* amorphous SiO2 film surface with an areal OH density of 4.1/nm², reaction O-H* + Hf(NO3)4 → O-Hf(NO3)3* + HNO3 at a full inhibitor layer of acetic acid (bound by AcOH + OH* → C2H3O2* + H2O; 3.4 per nm²), less one molecule per cell,, in-plane cell area 1.45 nm²: r2SCAN+rVV10 (remark: one patch of a glass that a learned potential made; the slab has a lower form) shorter forming-or-breaking H-O distance at the TS 1.20 Å, reacting H-O distance at the transition state (longer of two) 1.21 Å, d(Hf–O)_TS, shortest of 3 reacting pairs 2.12 Å, longest reacting Hf–O distance at the TS (of 3) 3.27 Å